Simulation summary

## Gd<sub>3</sub>Ir(031) slab in Pnma
r²SCAN+rVV10 results
surface energy: 1.1 J/m²